First-principles data

* initially bare monoclinic HfO2(-111), then modified (O replaced by 2 F: 5.3 per nm²), recoil ejection of HfF4 from the surface, kick along the outward normal to the group HfF4 as a whole with ligands that it shared with its neighbours, which has 3 Hf-O, 1 Hf-F and 4 F-Hf bonds to the surface and whose Hf lies 1.86 Å below the highest atom, 1.31 nm² cell at 0 K, one trajectory after a recoil of 15.76 eV, the departing fragment being the kicked atoms with any ligands that hung on them, less any that have broken away: r²SCAN molecular dynamics (remark: may be off, as the trajectory didn't conserve energy well) magnetic moment within the departing fragment's atomic spheres (at 15.62 fs) 0.00 μB, magnetic moment within the departing fragment's atomic spheres (at 34.13 fs) 0.00 μB, magnetic moment within the departing fragment's atomic spheres (at 52.71 fs) 0.00 μB, magnetic moment within the departing fragment's atomic spheres (at 76.64 fs) 0.00 μB, magnetic moment within the departing fragment's atomic spheres (at 103.64 fs) 0.00 μB, magnetic moment within the departing fragment's atomic spheres (at 133.47 fs) 0.00 μB